compound; space group; experimental value; functional; E_f [eV/atom]
Ag1 O2 Sr1; P4/mmm; -; r2SCAN+rVV10; -1.72
As1 Po2 Si1 Zr2; P4̄m2; -; r2SCAN+rVV10; -0.81
H1 Pd1 Pt2 Rh1; R3m; -; r²SCAN; 0.01
Ge1 Lu1 Ni1 Si2; Cmmm; -; r²SCAN; -0.62
C2 Lu1 W1; R3̄m; -; r²SCAN; -0.37
LiMgPdSn-type MnFeCoGe; -; -; r²SCAN; -0.08
S2 Sn1 Ti1; R3̄m; -; r²SCAN; -1.11
NaN3; I4/mcm; NaN3 (R-3m): formation enthalpy = 21.71 kJ/mol, or 0.05625 eV/atom (298 K); r²SCAN; -0.11
K2MnAsCl; P4/nmm; -; r2SCAN+rVV10; -1.31
Hg1 I3; Pmmn; -; r2SCAN+D4; -0.21
WTe2I; Pmmn; -; r2SCAN+rVV10; -0.07
Mo5 Ni3 P4; Pm; -; r²SCAN; -0.47
lithium tungstate; P2₁/c; Li2WO4 (trigonal, R-3): formation enthalpy = -1604 kJ/mol; r²SCAN; -2.37
BiSb(PO4)2; Pm; -; r²SCAN; -2.05
Ba1 Br2 I1; C2/m; -; r2SCAN+rVV10; -1.85
thallium monoselenide; Fm3̄m; TlSe (I4/mcm): formation enthalpy = -61.3 kJ/mol (298 K); GGA-PBEsol; -0.26
Ba1 Ga1 Ge1; P6̄m2; -; r²SCAN; -0.64
Li4MgP2; Pmm2; -; r²SCAN; -0.80
C1 N1 Ta1 Ti1; R3m; -; r²SCAN; -1.25
Cl1 Rb4; R3̄m; -; rev-vdW-DF2; -0.80
Hg1 Pd6 Te2; I4mm; -; r²SCAN; -0.29
Ba1 O6 Pb1 Ti2; R3m; -; r²SCAN; -2.97
TlF-I; P4/nmm; TlF (Pbcm): formation enthalpy = -325 kJ/mol, or -1.68 eV/atom (298 K); r²SCAN; -1.88
PtIn2; Fm-3m; -; r²SCAN; -0.61